1. BaMoAsO6 (P312, #149): DFT-r2SCAN unit cell dimension a 5.158 Å, cell parameter along the c axis 5.673 Å, ρ_calc 5.135 g/cm³, mean nearest-neighbour (NN) spacing 1.959 Å
2. intermetallic MgTaAu2 (I4/mmm, #139): DFT-HSE06 density of electronic states g(E) within roughly 0.2 eV on either side of the Fermi level 0.399 states/eV per atom, average electron speed at the Fermi level 5.796 10⁵ m/s
3. K3Tl2InO6 (C2/m): DFT-PBEsol average volume per atom 15.2 Å³ per atom
4. intermetallic LaScPt2 (Amm2, #38): r²SCAN+SOC average volume per atom 21.9 Å³ per atom
5. hafnium vanadium titanium nitride (Hf2VTiN4) (Pmm2, #25): DFT-PBEsol (remark: without LO-TO splitting) ω_max(Γ) 595 cm-1
6. PtSnSeS2 (C2/m, #12), -0.75% equibiaxial strain in (010): DFT-HSE06 theoretical min. direct gap 2.006 eV
7. AlB3P4 (Cm, #8), +1.6% equibiaxial strain in (010): M06-SX theoretical energy band gap 1.02 eV
8. Hf3Co3Ni3In2Ga (Imm2, #44): DFT-HSE06 (remark: doubtful: it includes the strain energy of another functional's geometry) formation energy referenced to the F-43m phases of HfCoNiIn and HfCoNiGa -93.72 meV atom⁻¹
9. TiMoSSe3 (P3m1, #156), +1.6% equibiaxial strain in (0001): rVV10 average volume per atom 21.7 Å³ per atom
10. ZnCoP2O7 (P1, #1): DFT-PBEsol (remark: doubtful) ρ_calc 4.044 g/cm³, unit cell dimension a 4.561 Å, b lattice parameter 5.056 Å, cell parameter along the c axis 5.675 Å
11. intermetallic VMo (Pm-3m, #221): optB88-vdW (remark: without LO-TO splitting) ω_max(Γ) 286 cm-1
12. Ga2AlB2P5 (R3m, #160): DFT-r2SCAN ρ_calc 3.390 g/cm³, mean nearest-neighbour (NN) spacing 2.139 Å, unit cell dimension a 3.604 Å, cell parameter along the c axis 44.80 Å, mean first-shell distance at the P site 2.213 Å
13. Hf3S4Te2 (C2/m), -1% biaxial strain in the (100) plane: rVV10 unit cell dimension a 15.36 Å, b lattice parameter 3.702 Å, cell parameter along the c axis 8.817 Å, ρ_calc 6.379 g/cm³, mean nearest-neighbour (NN) spacing 2.615 Å, shortest center-to-vertex distance in the Hf coordination polyhedron 2.514 Å
14. intermetallic Ni2CuAl4 (I4/mmm, #139): DFT-PBEsol resistivity ρ at 300 K 7.6 μΩ cm
15. Sr2AuO2F (R-3m): TASK (remark: doubtful) electron effective mass m* 0.76 m₀
16. intermetallic Ni2CuAl (I4/mmm, #139), +1% equibiaxial strain in (001): mBEEF density of electronic states g(E) within roughly 0.2 eV on either side of the Fermi level 0.296 states/eV per atom, average electron speed at the Fermi level 7.265 10⁵ m/s, E(ε) − E(0) 1.294 meV atom⁻¹, half-trace of the in-plane stress tensor (compression negative) 1.619 GPa
17. intermetallic Ti4TaV3Mn2 (Amm2, #38), uniaxial strain ∥ [100]: +2%: DFT-r2SCAN unit cell dimension a 4.431 Å, b lattice parameter 4.308 Å, cell parameter along the c axis 15.30 Å, ρ_calc 7.221 g/cm³, mean nearest-neighbour (NN) spacing 2.544 Å, shortest center-to-vertex distance in the V coordination polyhedron 2.472 Å
18. rubidium lithium indium bromide (RbLi2InBr6) (R-3, #148): r²SCAN+D3(BJ)-ATM average volume per atom 32.3 Å³ per atom
19. lutetium copper oxide (LuCuO2) (R-3m, #166): N12 εs 10.1
20. CuZn2GaTe4 (I-42m): DFT (LDA) theoretical min. direct gap 0.753 eV
21. K3TaSeTe3 (R3m, #160), uniaxial strain ∥ [1-100]: +1.6%: DFT-HSE06 theoretical min. direct gap 2.043 eV, E(ε) − E(0) -0.149 meV atom⁻¹, uniaxial stress (tension positive) -0.064 GPa
22. SnMgSSe (P-4m2, #115): HISS+SOC theoretical energy band gap 0.88 eV
23. intermetallic Be5Zr (P6/mmm, #191): DFT-HSE06 density of electronic states g(E) within roughly 0.2 eV on either side of the Fermi level 0.174 states/eV per atom
24. gallium lead bromide (Ga2PbBr6) (R3, #146), -4.5% equibiaxial strain in (0001): r²SCAN+D3(BJ) average volume per atom 31.2 Å³ per atom
25. Li2HfP2 (P-3m1): LAK theoretical min. direct gap 1.289 eV
26. intermetallic LaTi2PdIr (I4mm, #107): MS-B86bl theoretical energy band gap 0.00 eV
27. lead tin zinc telluride (PbSn2ZnTe4) (C2/m, #12): DFT-PBEsol average volume per atom 29.4 Å³ per atom
28. Ta2NbSb (Ama2): DFT-PBEsol heat of formation -0.21 eV/atom
29. intermetallic Ti5MoCo4 (P4/mmm, #123), -1.5% equibiaxial strain in (110): DFT-HSE06 density of electronic states g(E) within roughly 0.2 eV on either side of the Fermi level 0.655 states/eV per atom, E(ε) − E(0) 5.753 meV atom⁻¹, half-trace of the in-plane stress tensor (compression negative) -4.908 GPa
30. platinum gallium germanide (Pt6GaGe) (I-42m, #121): DFT (LDA) (remark: doubtful: it includes the strain energy of another functional's geometry) heat of formation -0.41 eV/atom
31. Cu2SiCl6 (R3, #146): HSE06+D3(BJ) theoretical energy band gap 3.43 eV
32. BaRu2BP (I4mm, #107): DFT-PBEsol bulk modulus B 95 GPa